{"formula": "Al2GeSiO7", "sg": "Cm", "xc": "HSE06@PBE", "theoretical electronic band gap [eV]": 5.57}
{"formula": "V2TaMoC4", "sg": "C2/m", "case": "(010) surface, 4.5 Å film", "xc": "PBEsol", "theoretical electronic band gap [eV]": 0.00}
{"formula": "SbI3Cl3F5", "sg": "P1", "xc": "PBE0", "theoretical electronic band gap [eV]": 3.40}
{"formula": "TaNbP2", "sg": "Pc", "case": "(010) face, 4.7 Å thick film", "xc": "HSEsol", "theoretical electronic band gap [eV]": 0.00}
{"formula": "WMoS4", "case": "free-standing 2D crystal", "xc": "HSE06", "remark": "doubtful: the step to a band edge, which was taken from another method's bands, may not hold here", "theoretical electronic band gap [eV]": 0.27}
{"formula": "ZnTeO4", "sg": "Pnma", "case": "(100) surface, 14.6 Å film", "xc": "HSEsol", "theoretical electronic band gap [eV]": 0.00}
{"formula": "Na2Sn5Bi", "sg": "I4/mmm", "xc": "WC", "theoretical electronic band gap [eV]": 0.00}
{"formula": "AgAl", "sg": "P2/m", "case": "(100) face, 3.7 Å thick film", "xc": "PBEsol+D3(BJ)", "theoretical electronic band gap [eV]": 0.00}